Q: What does HISS give for oxygen vacancy with incorporated nitrogen near the interface between amorphous HfO2 and the amorphous In2O3 beneath it (distance from interface 1 into the amorphous In2O3: 6.5 Å) (remark: one site in one model; a lower structure may be missing; includes a wider rearrangement of the stack; not checked against measurements)?
A: The passivation energy with respect to molecular N2 for EF at midgap of amorphous In2O3 (exothermic < 0) is -1.97 eV and the passivation reaction energy at the midgap Fermi level of amorphous In2O3, NH3 consumed and 3/2 H2 formed (negative if exothermic) is -0.75 eV.

Q: What does HISS give for oxygen vacancy with incorporated nitrogen near the interface between amorphous SiO2 and the amorphous InGaZnO4 beneath it (distance from interface 1 into the amorphous SiO2: 1.6 Å) (remark: one site in one model; not checked against measurements)?
A: The passivation energy with respect to molecular N2 for EF at midgap of amorphous InGaZnO4 (exothermic < 0) is 3.09 eV and the passivation reaction energy at the midgap Fermi level of amorphous InGaZnO4, NH3 consumed and 3/2 H2 formed (negative if exothermic) is 4.32 eV.

Task: estimate the hybrid DFT (HSE06) result for an O vacancy with added N near the interface of amorphous HfO2 on amorphous InGaZn4O7 (2.7 Å into the amorphous InGaZn4O7 from interface 1) (remark: one site in one model; includes a wider rearrangement of the stack; a lower structure may be missing; not checked against measurements).
Answer: passivation energy with respect to molecular N2 for EF at midgap of amorphous InGaZn4O7 (exothermic < 0) 2.63 eV and passivation reaction energy at the midgap Fermi level of amorphous InGaZn4O7, NH3 consumed and 3/2 H2 formed (negative if exothermic) 3.74 eV

Q: What does HISS give for oxygen vacancy with incorporated nitrogen near the interface between amorphous Al2O3 and the amorphous InGaZn4O7 beneath it (distance from interface 1 into the amorphous Al2O3: 1.9 Å) (remark: one site in one model; a lower structure may be missing; includes a wider rearrangement of the stack; not checked against measurements)?
A: The passivation energy with respect to molecular N2 for EF at midgap of amorphous InGaZn4O7 (exothermic < 0) is 2.39 eV and the passivation reaction energy at the midgap Fermi level of amorphous InGaZn4O7, NH3 consumed and 3/2 H2 formed (negative if exothermic) is 3.61 eV.

Q: What does hybrid DFT (HSE06) give for an O vacancy with added N near the interface of amorphous Al2O3 on amorphous In3GaZn2O8 (0.6 Å into the amorphous In3GaZn2O8 from interface 2) (remark: one site in one model; a lower structure may be missing; includes a wider rearrangement of the stack; not checked against measurements)?
A: The passivation energy with respect to molecular N2 for EF at midgap of amorphous In3GaZn2O8 (exothermic < 0) is 1.65 eV and the passivation reaction energy at the midgap Fermi level of amorphous In3GaZn2O8, NH3 consumed and 3/2 H2 formed (negative if exothermic) is 2.77 eV.

Q: What does DFT (r2SCAN) give for oxygen vacancy with incorporated nitrogen near the interface between amorphous Al2O3 and the amorphous InGa3Zn2O8 beneath it (distance from interface 1 into the amorphous Al2O3: 1.2 Å) (remark: one site in one model; a nearby site is lower; a lower state of another sort isn't counted; includes a wider rearrangement of the stack; a lower structure may be missing; not checked against measurements)?
A: The passivation energy with respect to molecular N2 for EF at midgap of amorphous InGa3Zn2O8 (exothermic < 0) is 2.12 eV and the passivation reaction energy at the midgap Fermi level of amorphous InGa3Zn2O8, NH3 consumed and 3/2 H2 formed (negative if exothermic) is 3.11 eV.

Q: What does DFT (r2SCAN) give for an O vacancy with added N near the interface of amorphous Al2O3 on bixbyite In2O3(001) (5.2 Å into the amorphous Al2O3 from interface 1) (remark: one site in one model; a nearby site is lower; a lower state of another sort isn't counted; a lower structure may be missing; includes a wider rearrangement of the stack; not checked against measurements)?
A: The ΔEr (exothermic if negative) for passivation with N2 molecules as the atom source or sink, at εF = midgap of In2O3 (bixbyite) is -1.21 eV and the passivation reaction energy (negative if exothermic) from NH3, releasing 3/2 H2 (Fermi level at mid-gap of bixbyite In2O3) is -0.22 eV.

Q: What does DFT (r2SCAN) give for oxygen vacancy with incorporated nitrogen near the interface between amorphous HfO2 and the amorphous In3GaZn2O8 beneath it (distance from interface 2 into the amorphous In3GaZn2O8: 0.5 Å) (remark: one site in one model; the defect moves or rebonds away from this site; a lower structure may be missing; not checked against measurements)?
A: The passivation energy with respect to molecular N2 for EF at midgap of amorphous In3GaZn2O8 (exothermic < 0) is 3.09 eV and the passivation reaction energy at the midgap Fermi level of amorphous In3GaZn2O8, NH3 consumed and 3/2 H2 formed (negative if exothermic) is 4.08 eV.

Task: estimate the HISS result for an O vacancy with added N near the interface of amorphous Al2O3 on amorphous InGaZnO4 (5.1 Å into the amorphous Al2O3 from interface 2) (remark: one site in one model; includes a wider rearrangement of the stack; a lower structure may be missing; an unsure charge correction; not checked against measurements).
Answer: passivation energy with respect to molecular N2 for EF at midgap of amorphous InGaZnO4 (exothermic < 0) 2.25 eV and passivation reaction energy at the midgap Fermi level of amorphous InGaZnO4, NH3 consumed and 3/2 H2 formed (negative if exothermic) 3.48 eV

Q: What does hybrid DFT (HSE06) give for oxygen vacancy with incorporated nitrogen near the interface between amorphous HfO2 and the amorphous InGa3Zn2O8 beneath it (distance from interface 1 into the amorphous HfO2: 2.0 Å) (remark: one site in one model; includes a wider rearrangement of the stack; a lower structure may be missing; not checked against measurements)?
A: The passivation energy with respect to molecular N2 for EF at midgap of amorphous InGa3Zn2O8 (exothermic < 0) is 0.08 eV and the passivation reaction energy at the midgap Fermi level of amorphous InGa3Zn2O8, NH3 consumed and 3/2 H2 formed (negative if exothermic) is 1.19 eV.

Task: estimate the HISS result for an O vacancy with added N near the interface of SiO2 on Si0.5Ge0.5(001) strained to Si (0.3 Å into the Si0.5Ge0.5 from interface 1) (remark: one site in one model; not checked against measurements).
Answer: ΔE(passivation) with N2 molecules as the source or sink of atoms, for εF at midgap in Si0.5Ge0.5 (negative values exothermic) -1.35 eV and passivation reaction energy (negative if exothermic) from NH3, releasing 3/2 H2 (Fermi level at mid-gap of Si0.5Ge0.5) -0.13 eV

Task: estimate the r2SCAN+rVV10 result for an O vacancy with added N near the interface of amorphous HfO2 on monolayer WSe2 (distance from interface 1 into the amorphous HfO2: 2.0 Å) (remark: one site in one model; the defect moves or rebonds away from this site; includes a wider rearrangement of the stack; a lower structure may be missing; not checked against measurements).
Answer: passivation reaction energy (negative if exothermic) exchanging atoms with N2 molecules (Fermi level at mid-gap of monolayer WSe2) -1.18 eV and passivation reaction energy (negative if exothermic) from NH3, releasing 3/2 H2 (Fermi level at mid-gap of monolayer WSe2) -0.18 eV